Computed values

With r2SCAN+rVV10, we obtain for non-crystalline Ge0.43Se0.36Te0.21 (remark: a learned potential made the glass) a harmonic phonon specific heat at 100 K of 0.210 J g⁻¹ K⁻¹, a harmonic phonon specific heat at 150 K of 0.246 J g⁻¹ K⁻¹, a harmonic phonon specific heat at 200 K of 0.262 J g⁻¹ K⁻¹, a harmonic phonon specific heat at 250 K of 0.271 J g⁻¹ K⁻¹, a harmonic phonon specific heat at 300 K of 0.276 J g⁻¹ K⁻¹ and a harmonic phonon specific heat at 400 K of 0.281 J g⁻¹ K⁻¹.